Relaxed structures from a DFT study of interstitial H at the 30° Shockley partial in C (Fd-3m)

They can include metastable forms and reference structures, such as a clean host or a free molecule. Learned potentials proposed many of the starting structures, and made any amorphous part.

The defect in the dipole's cell (C576H, charge +1), relaxed in r2SCAN:
577
Lattice="13.4648 -12.3769 0.6472 12.7765 12.3769 -0.4994 0 0 10.0687" pbc="T T T"
C 7.859 4.353 -0.156
C 7.861 5.915 -0.169
C 10.814 3.851 -0.056
C 16.62 4.383 -0.081
C 12.258 5.908 -0.051
C 16.611 5.914 -0.089
C 9.333 6.427 -0.102
C 18.055 6.432 -0.131
C 9.35 7.978 -0.079
C 9.402 1.782 -0.024
C 13.775 1.801 0.007
C 10.848 2.309 -0.018
C 15.21 2.322 -0.018
C 15.181 3.861 -0.048
C 12.268 4.367 -0.044
C 13.712 6.421 -0.048
C 13.721 7.961 -0.032
C 10.823 8.485 -0.034
C 15.171 8.471 -0.042
C 10.861 10.029 0.019
C 15.193 10.01 -0.005
C 12.332 10.546 0.038
C 8.115 -0.292 0.133
C 9.508 0.237 0.075
C 8.141 -1.854 0.205
C 18.388 -4.353 0.316
C 6.736 -3.942 0.31
C 6.734 -2.455 0.302
C 5.28 -4.429 0.373
C 19.884 -3.859 0.424
C 3.851 -1.86 0.469
C 20.014 -2.356 0.623
C 3.884 -0.282 0.562
C 2.503 0.251 0.626
C 21.434 -1.789 0.678
C 2.628 1.815 0.744
C 25.878 -0.263 0.767
C 24.458 0.266 0.806
C 4.129 2.317 0.806
C 21.514 -0.223 0.893
C 4.161 3.863 0.866
C 21.668 2.386 0.992
C 21.682 3.911 1.007
C 5.644 4.357 0.981
C 20.233 1.901 1.11
C 8.609 3.841 1.143
C 18.788 4.411 1.105
C 18.783 5.931 1.103
C 7.131 6.43 1.061
C 6.025 -0.437 1.202
C 7.182 1.744 1.156
C 15.949 1.811 1.24
C 8.639 2.293 1.188
C 17.377 2.338 1.192
C 13.003 3.854 1.223
C 17.353 3.877 1.163
C 10.072 4.363 1.182
C 14.45 4.371 1.212
C 10.066 5.91 1.175
C 14.439 5.908 1.204
C 11.529 6.423 1.204
C 15.886 6.422 1.183
C 11.543 7.967 1.225
C 15.89 7.954 1.195
C 13.004 8.479 1.239
C 14.577 -0.256 1.325
C 18.907 -0.219 1.303
C 11.657 0.252 1.33
C 16.008 0.268 1.296
C 11.593 1.795 1.265
C 13.036 2.313 1.255
C 13.038 10.022 1.283
C 14.493 10.537 1.282
C 11.748 -10.542 1.387
C 13.206 -10.028 1.388
C 13.239 -8.485 1.43
C 14.702 -7.974 1.447
C 11.788 -4.375 1.449
C 13.235 -3.859 1.438
C 13.2 -2.318 1.402
C 10.287 -1.816 1.415
C 14.644 -1.799 1.392
C 10.226 -0.272 1.358
C 7.346 0.202 1.351
C 10.35 -7.96 1.47
C 10.354 -6.427 1.479
C 14.713 -6.43 1.465
C 11.801 -5.913 1.459
C 16.178 -5.919 1.496
C 16.169 -4.371 1.484
C 8.886 -3.882 1.494
C 17.634 -3.851 1.528
C 8.86 -2.345 1.462
C 17.61 -2.308 1.474
C 6.008 -1.909 1.55
C 20.221 0.427 1.464
C 19.121 -6.454 1.626
C 7.456 -5.936 1.557
C 7.45 -4.417 1.554
C 19.075 -1.765 1.565
C 20.62 -4.394 1.725
C 4.557 -3.916 1.656
C 4.572 -2.393 1.672
C 22.1 -3.882 1.825
C 4.736 0.213 1.795
C 22.161 -2.333 1.908
C 23.634 -1.823 1.944
C 1.783 -0.271 1.867
C 0.364 0.259 1.904
C 23.744 -0.256 2.051
C 22.362 0.277 2.116
C 4.864 1.765 2.061
C 22.391 1.855 2.199
C 6.385 2.246 2.306
C 6.386 3.821 2.29
C 19.504 3.936 2.349
C 20.959 4.423 2.289
C 18.098 1.847 2.449
C 19.505 2.448 2.356
C 7.861 4.349 2.364
C 16.623 4.381 2.435
C 7.863 5.909 2.354
C 16.612 5.914 2.427
C 9.334 6.424 2.419
C 18.058 6.432 2.386
C 9.353 7.975 2.445
C 18.124 0.284 2.519
C 9.393 1.781 2.497
C 13.778 1.801 2.523
C 10.845 2.307 2.501
C 15.213 2.321 2.498
C 10.813 3.85 2.462
C 15.183 3.86 2.468
C 12.267 4.366 2.473
C 12.258 5.908 2.466
C 13.713 6.422 2.469
C 13.723 7.963 2.485
C 10.825 8.484 2.489
C 15.176 8.474 2.474
C 10.867 10.03 2.545
C 15.206 10.015 2.51
C 13.912 -10.551 2.633
C 12.46 -1.805 2.649
C 12.404 -0.261 2.596
C 16.73 -0.243 2.577
C 9.468 0.239 2.606
C 13.837 0.258 2.574
C 12.332 10.545 2.563
C 11.049 -10.015 2.674
C 15.385 -10.036 2.657
C 11.07 -8.475 2.708
C 15.423 -8.493 2.707
C 12.521 -7.966 2.699
C 12.528 -6.426 2.713
C 13.983 -5.914 2.717
C 9.617 -4.387 2.74
C 13.97 -4.373 2.707
C 11.057 -3.865 2.707
C 15.425 -3.858 2.718
C 11.025 -2.325 2.674
C 15.389 -2.316 2.674
C 8.118 -1.835 2.726
C 16.837 -1.788 2.679
C 8.024 -0.301 2.661
C 16.899 -7.989 2.757
C 8.184 -6.437 2.792
C 16.912 -6.437 2.775
C 9.628 -5.918 2.75
C 18.384 -5.928 2.845
C 18.385 -4.366 2.831
C 6.717 -3.899 2.832
C 6.701 -2.354 2.823
C 5.278 -4.42 2.89
C 19.867 -3.847 2.918
C 19.881 -2.278 2.921
C 3.886 -1.859 2.984
C 21.415 -1.782 3.137
C 3.989 -0.302 3.066
C 2.55 0.246 3.126
C 20.271 0.427 3.175
C 25.87 -0.263 3.298
C 21.586 -0.224 3.333
C 24.451 0.268 3.335
C 2.639 1.81 3.256
C 4.134 2.309 3.319
C 4.164 3.86 3.38
C 20.257 1.901 3.534
C 21.678 2.396 3.491
C 21.687 3.915 3.519
C 5.645 4.355 3.497
C 18.788 4.413 3.631
C 18.783 5.932 3.627
C 7.125 6.439 3.573
C 7.16 1.737 3.683
C 8.632 2.287 3.709
C 17.374 2.342 3.713
C 8.605 3.837 3.662
C 13.003 3.854 3.739
C 17.351 3.88 3.685
C 10.071 4.361 3.7
C 14.449 4.371 3.728
C 10.065 5.908 3.693
C 14.438 5.908 3.721
C 11.53 6.422 3.722
C 15.884 6.422 3.7
C 11.544 7.966 3.743
C 15.888 7.953 3.713
C 14.572 -0.255 3.848
C 18.968 -0.205 3.754
C 11.66 0.252 3.838
C 16 0.268 3.819
C 11.594 1.795 3.779
C 15.946 1.812 3.761
C 13.036 2.314 3.77
C 13.005 8.479 3.757
C 13.041 10.022 3.799
C 14.497 10.537 3.797
C 11.746 -10.541 3.909
C 13.205 -10.027 3.909
C 13.238 -8.484 3.949
C 13.197 -2.318 3.919
C 10.288 -1.815 3.926
C 14.639 -1.799 3.909
C 10.233 -0.271 3.865
C 7.269 0.201 3.936
C 10.353 -7.957 3.986
C 14.701 -7.974 3.965
C 10.355 -6.426 3.996
C 14.712 -6.429 3.982
C 11.801 -5.912 3.976
C 16.177 -5.918 4.013
C 11.788 -4.375 3.966
C 16.168 -4.37 4
C 8.887 -3.883 4.005
C 13.233 -3.859 3.955
C 17.634 -3.847 4.041
C 8.862 -2.345 3.974
C 17.605 -2.296 3.985
C 19.078 -1.743 4.026
C 19.12 -6.455 4.141
C 7.457 -5.936 4.067
C 7.451 -4.417 4.061
C 20.601 -4.372 4.221
C 4.553 -3.92 4.179
C 4.562 -2.4 4.208
C 5.983 -1.906 4.16
C 22.082 -3.87 4.335
C 22.116 -2.317 4.401
C 1.794 -0.272 4.374
C 4.657 0.219 4.379
C 0.375 0.258 4.411
C 23.608 -1.816 4.458
C 5.969 -0.434 4.525
C 23.693 -0.25 4.582
C 22.254 0.298 4.64
C 4.842 1.774 4.59
C 22.355 1.856 4.718
C 6.378 2.258 4.826
C 6.382 3.826 4.808
C 20.962 4.416 4.805
C 19.536 2.353 4.867
C 19.522 3.897 4.861
C 7.859 4.353 4.88
C 7.859 5.916 4.866
C 16.61 5.915 4.944
C 9.33 6.428 4.933
C 18.055 6.433 4.902
C 18.206 0.305 5.018
C 9.402 1.782 5.011
C 13.773 1.802 5.039
C 18.116 1.838 4.958
C 10.848 2.309 5.017
C 15.208 2.324 5.013
C 10.814 3.851 4.979
C 15.18 3.862 4.984
C 12.268 4.367 4.99
C 16.619 4.386 4.951
C 12.258 5.908 4.984
C 13.712 6.421 4.986
C 9.344 7.981 4.955
C 13.721 7.961 5.003
C 10.819 8.486 5.002
C 15.171 8.471 4.992
C 15.194 10.01 5.03
C 13.916 -10.55 5.148
C 12.395 -0.261 5.113
C 16.762 -0.24 5.078
C 9.507 0.237 5.109
C 13.826 0.258 5.09
C 10.858 10.03 5.054
C 12.331 10.546 5.075
C 11.036 -10.019 5.193
C 15.388 -10.037 5.172
C 11.065 -8.478 5.226
C 15.424 -8.493 5.222
C 12.519 -7.968 5.217
C 12.527 -6.427 5.231
C 13.982 -5.915 5.234
C 13.969 -4.373 5.223
C 11.054 -3.864 5.225
C 15.423 -3.856 5.233
C 11.021 -2.325 5.191
C 15.384 -2.312 5.187
C 8.141 -1.854 5.239
C 12.455 -1.804 5.166
C 16.833 -1.784 5.185
C 8.115 -0.292 5.167
C 16.899 -7.991 5.273
C 8.182 -6.435 5.309
C 16.911 -6.438 5.291
C 9.627 -5.918 5.268
C 9.614 -4.386 5.257
C 18.379 -4.362 5.342
C 6.736 -3.942 5.345
C 6.734 -2.455 5.336
C 18.382 -5.927 5.36
C 5.28 -4.428 5.407
C 19.854 -3.832 5.419
C 19.854 -2.254 5.387
C 3.851 -1.86 5.504
C 21.377 -1.769 5.65
C 3.884 -0.282 5.597
C 2.503 0.251 5.661
C 25.877 -0.263 5.803
C 24.458 0.267 5.84
C 2.628 1.815 5.779
C 4.129 2.317 5.841
C 21.504 -0.217 5.908
C 4.161 3.863 5.9
C 21.667 2.39 6.025
C 21.682 3.913 6.041
C 5.644 4.358 6.015
C 20.23 1.91 6.14
C 18.787 4.415 6.138
C 18.783 5.933 6.137
C 7.121 6.445 6.086
C 6.025 -0.437 6.236
C 7.182 1.745 6.191
C 8.638 2.294 6.223
C 17.369 2.353 6.219
C 8.608 3.842 6.177
C 17.349 3.885 6.195
C 10.071 4.364 6.216
C 14.449 4.371 6.246
C 10.064 5.912 6.208
C 14.439 5.908 6.239
C 11.528 6.424 6.238
C 15.886 6.423 6.218
C 15.89 7.955 6.229
C 18.883 -0.191 6.317
C 15.996 0.276 6.32
C 11.593 1.795 6.299
C 15.943 1.818 6.27
C 13.035 2.314 6.288
C 13.003 3.854 6.257
C 11.54 7.968 6.259
C 13.002 8.48 6.273
C 13.036 10.023 6.318
C 14.493 10.537 6.317
C 11.748 -10.542 6.422
C 13.206 -10.028 6.423
C 13.194 -2.317 6.434
C 10.287 -1.815 6.449
C 14.632 -1.797 6.419
C 10.226 -0.272 6.393
C 14.57 -0.253 6.355
C 7.346 0.202 6.386
C 11.656 0.252 6.364
C 13.239 -8.485 6.465
C 10.351 -7.959 6.504
C 14.702 -7.974 6.482
C 10.354 -6.426 6.513
C 14.712 -6.43 6.499
C 11.801 -5.913 6.493
C 16.176 -5.919 6.53
C 11.787 -4.375 6.483
C 16.164 -4.371 6.516
C 8.886 -3.882 6.528
C 13.232 -3.859 6.471
C 8.86 -2.345 6.497
C 17.581 -2.297 6.486
C 19.03 -1.736 6.493
C 20.212 0.437 6.485
C 7.457 -5.935 6.592
C 7.451 -4.416 6.589
C 17.626 -3.848 6.553
C 6.009 -1.909 6.584
C 19.118 -6.452 6.657
C 20.595 -4.364 6.73
C 4.558 -3.916 6.691
C 4.572 -2.393 6.707
C 22.078 -3.869 6.846
C 4.737 0.213 6.83
C 22.108 -2.323 6.907
C 1.782 -0.271 6.902
C 0.363 0.259 6.939
C 23.611 -1.82 6.967
C 23.735 -0.256 7.081
C 22.353 0.277 7.142
C 4.864 1.765 7.095
C 22.387 1.855 7.231
C 6.385 2.247 7.34
C 6.385 3.824 7.324
C 20.959 4.425 7.323
C 19.501 2.457 7.385
C 19.502 3.941 7.382
C 7.859 4.354 7.396
C 7.858 5.92 7.382
C 9.33 6.43 7.449
C 18.058 6.432 7.421
C 18.094 0.329 7.515
C 9.393 1.781 7.531
C 18.086 1.869 7.471
C 10.845 2.307 7.535
C 15.211 2.323 7.532
C 10.812 3.85 7.496
C 15.182 3.862 7.503
C 12.267 4.367 7.507
C 16.622 4.383 7.47
C 12.258 5.909 7.5
C 16.612 5.915 7.463
C 13.713 6.422 7.503
C 9.343 7.983 7.47
C 13.722 7.963 7.519
C 10.817 8.487 7.519
C 15.176 8.473 7.508
C 15.206 10.015 7.544
C 12.403 -0.26 7.631
C 16.711 -0.228 7.599
C 9.468 0.239 7.64
C 13.834 0.259 7.608
C 13.776 1.802 7.557
C 10.852 10.031 7.571
C 12.325 10.546 7.594
C 13.911 -10.55 7.668
C 11.047 -10.015 7.707
C 15.385 -10.035 7.692
C 11.069 -8.476 7.743
C 15.423 -8.492 7.741
C 12.52 -7.966 7.734
C 12.527 -6.426 7.748
C 13.969 -4.373 7.741
C 11.056 -3.865 7.742
C 15.422 -3.856 7.75
C 11.024 -2.325 7.709
C 15.37 -2.312 7.7
C 12.458 -1.804 7.684
C 16.797 -1.775 7.681
C 8.024 -0.301 7.695
C 16.899 -7.988 7.791
C 8.184 -6.436 7.827
C 16.91 -6.436 7.809
C 9.628 -5.918 7.785
C 13.982 -5.914 7.751
C 9.617 -4.387 7.775
C 8.119 -1.835 7.761
C 18.382 -5.925 7.876
C 5.278 -4.42 7.925
C 18.378 -4.361 7.856
C 6.717 -3.899 7.866
C 19.847 -3.829 7.932
C 6.701 -2.354 7.858
C 19.842 -2.259 7.857
C 3.886 -1.859 8.018
C 3.989 -0.301 8.101
C 21.386 -1.772 8.159
C 2.55 0.246 8.16
C 20.259 0.435 8.182
C 25.866 -0.263 8.33
C 2.639 1.811 8.29
C 21.57 -0.226 8.361
C 24.445 0.267 8.367
C 4.134 2.309 8.353
C 4.164 3.861 8.414
C 21.675 2.393 8.523
C 5.645 4.358 8.53
C 20.25 1.903 8.563
C 21.685 3.914 8.553
C 7.123 6.447 8.604
C 18.924 -0.161 8.719
C 7.16 1.738 8.717
C 8.631 2.288 8.742
C 17.371 2.344 8.748
C 8.604 3.839 8.694
C 17.35 3.881 8.722
C 10.07 4.362 8.733
C 18.787 4.413 8.667
C 10.064 5.91 8.724
C 18.783 5.932 8.662
C 15.884 6.422 8.735
C 15.888 7.952 8.748
C 18.908 -1.645 8.771
C 11.594 1.795 8.814
C 15.944 1.815 8.797
C 13.036 2.314 8.805
C 13.004 3.854 8.774
C 14.449 4.371 8.763
C 14.438 5.908 8.756
C 11.528 6.423 8.754
C 11.541 7.967 8.774
C 13.004 8.479 8.789
C 13.038 10.022 8.831
C 14.496 10.537 8.829
C 11.744 -10.542 8.943
C 13.203 -10.027 8.943
C 14.637 -1.797 8.944
C 10.233 -0.271 8.9
C 14.57 -0.254 8.884
C 11.661 0.252 8.874
C 15.996 0.271 8.854
C 13.238 -8.484 8.983
C 10.351 -7.958 9.02
C 14.702 -7.973 8.999
C 10.354 -6.426 9.031
C 14.713 -6.428 9.017
C 11.801 -5.913 9.011
C 16.179 -5.916 9.047
C 11.788 -4.375 9.001
C 16.169 -4.366 9.035
C 8.887 -3.883 9.04
C 13.234 -3.859 8.99
C 8.862 -2.345 9.009
C 13.197 -2.318 8.956
C 17.567 -2.284 8.982
C 10.289 -1.815 8.961
C 7.269 0.201 8.97
C 7.457 -5.936 9.102
C 7.451 -4.417 9.096
C 17.639 -3.839 9.068
C 19.12 -6.45 9.174
C 4.553 -3.92 9.213
C 4.562 -2.4 9.243
C 5.983 -1.906 9.195
C 20.604 -4.358 9.254
C 22.082 -3.869 9.366
C 22.107 -2.323 9.436
C 1.794 -0.272 9.407
C 4.657 0.219 9.413
C 0.373 0.258 9.444
C 23.603 -1.816 9.489
C 5.969 -0.434 9.559
C 23.689 -0.252 9.614
C 4.843 1.775 9.624
H 19.627 -1.794 9.739
C 22.247 0.291 9.675
C 22.351 1.851 9.753
C 6.382 3.827 9.842
C 20.962 4.414 9.84
C 6.378 2.258 9.86
C 19.537 2.346 9.903
C 19.522 3.893 9.897
C 18.12 1.829 9.996
C 12.397 -0.261 10.149
C 16.765 -0.242 10.116
C 13.829 0.257 10.128
C 18.206 0.29 10.054
C 13.916 -10.55 10.182
C 11.034 -10.022 10.227
C 15.389 -10.037 10.206
C 11.022 -2.325 10.227
C 15.392 -2.312 10.225
C 12.457 -1.805 10.202
C 16.845 -1.778 10.224
C 11.064 -8.479 10.261
C 15.425 -8.492 10.256
C 12.519 -7.968 10.251
C 16.901 -7.989 10.307
C 8.181 -6.437 10.344
C 12.527 -6.427 10.265
C 16.913 -6.434 10.326
C 9.627 -5.919 10.302
C 13.983 -5.914 10.269
C 9.615 -4.386 10.292
C 13.971 -4.372 10.258
C 11.055 -3.865 10.26
C 15.428 -3.855 10.27
C 18.387 -5.923 10.395
